| formula | symmetry | method | result |
|---|---|---|---|
| Am3O4Br | Cmcm | r2SCAN shifted to the HSE06 gap | refractive index at long wavelengths 2.34; electronic permittivity 5.46; refractive index at 589 nm 2.65; birefringence at long wavelengths 0.149; birefringence at 589 nm 0.239; onset of direct absorption at 1 per μm 2.61 eV |
| CaNi2As2 | I4/mmm | r2SCAN | resistivity times mean free path along worst axis 14.4 ×10⁻¹⁶ Ω m² |